Cu3AsS4 (I-42m), In incorporated on the As sublattice, 1 in 4 | HSE06 | density of states within about 0.4 eV of the Fermi level: 0.310 states/eV per atom
eta-Cu3Ti3O, Al incorporated on the Cu sublattice (12-fold site), 1 in 12 | HSE06 (remark: doubtful: the average over energy may be far from the value at the Fermi level itself, and can even change the other way) | density of states within about 0.4 eV of the Fermi level: 0.594 states/eV per atom
body-centered cubic Mo, substitutional Sr, 6.25% Sr | TM | density of states within about 0.4 eV of the Fermi level: 0.645 states/eV per atom
In4Ga11GeP4Sb12 (Cm) | vdW-DF-C09 | density of states within about 0.4 eV of the Fermi level: 0.117 states/eV per atom
TaHf4Se10 (P-1), Ti incorporated on the Hf sublattice (site 1 of 2), 1 in 8 | vdW-DF-cx | density of states within about 0.4 eV of the Fermi level: 0.323 states/eV per atom
WC-type ZrTe, W incorporated on the Zr sublattice, 1 in 18 | r2SCAN+SOC | density of states within about 0.4 eV of the Fermi level: 0.367 states/eV per atom
SnGe4 (Cm) | PBEsol | density of states within about 0.4 eV of the Fermi level: 0.064 states/eV per atom
In5TaTi6 (Cmmm) | r2SCAN+SOC | density of states within about 0.4 eV of the Fermi level: 0.867 states/eV per atom